{"formula": "KNa2Sc3Se6", "sg": "Cm", "xc": "DFT (PBEsol)", "K0 [GPa]": 45}
{"formula": "W3MoC4", "sg": "Pmm2", "xc": "DFT (PBEsol)", "K0 [GPa]": 400}